DFT results

## KLiO (space group P4/nmm)
r²SCAN+rVV10 results
net magnetization: 0.00 μ_B/atom

## Cs₂O₂ (space group Immm)
DFT-HSE06 results
net magnetization: 0.00 μ_B/atom

## RbNaGe2I6 (space group P1)
DFT-r2SCAN results
net magnetization: 0.00 μ_B/atom

## Ta₂W₂Al₁₁ (space group C2/m)
DFT-r2SCAN results
net magnetization: 0.00 μ_B/atom

## NaBiTi₂O₆ (space group R3)
r²SCANh results
net magnetization: 0.00 μ_B/atom

## TcBe2 (space group Fd-3m)
DFT-PBE results
net magnetization: 0.00 μ_B/atom

## Y(NH₂)₃ (space group R3c)
r²SCAN+D3 results
net magnetization: 0.00 μ_B/atom

## Li₃Ga₂ (space group R-3m)
DFT-r2SCAN results
net magnetization: 0.00 μ_B/atom

## CaCu2P2 (space group I4/mmm)
r²SCAN+rVV10 results
net magnetization: 0.00 μ_B/atom

## Pa₂PbC (space group P6₃/mmc)
DFT-r2SCAN results
net magnetization: 0.00 μ_B/atom

## LiAgI₂ (space group Pmc2₁)
r²SCAN+rVV10 results
net magnetization: 0.00 μ_B/atom

## GaCl₃ (space group C2/m)
r²SCAN+D4 results
net magnetization: 0.00 μ_B/atom

## PaO₂Br (space group Cmcm)
DFT-r2SCAN results
net magnetization: 0.00 μ_B/atom

## BaIrGe₂Sb (space group I4mm)
DFT-r2SCAN results
net magnetization: 0.00 μ_B/atom

## MgPdAl (space group P4/nmm)
DFT-r2SCAN results
net magnetization: 0.00 μ_B/atom

## Ni₂CrO₃ (space group Immm)
r²SCAN+U results
net magnetization: 0.00 μ_B/atom

## V₂Cu₃Ga₈ (space group I-43d)
DFT-r2SCAN results
net magnetization: 0.00 μ_B/atom

## β-Mg₃As₂
DFT-HSE06 results
net magnetization: 0.00 μ_B/atom

## forsterite (Mg₂SiO₄)
DFT-HSE06 results
net magnetization: 0.00 μ_B/atom

## PbAs₂O₆ (space group P-31m)
DFT-HSE06 results
net magnetization: 0.00 μ_B/atom

## AcTeSe (space group P4/nmm)
DFT-r2SCAN results
net magnetization: 0.00 μ_B/atom

## Sr₃In₂P₄ (space group Pnnm)
DFT-r2SCAN results
net magnetization: 0.00 μ_B/atom

## CaGeP₂S₆ (space group P2₁)
DFT-r2SCAN results
net magnetization: 0.00 μ_B/atom

## PrPd₂Hg₄Tl₃ (space group I-4m2)
r²SCAN+rVV10 results
remark: 4f moments left out
net magnetization: 0.00 μ_B/atom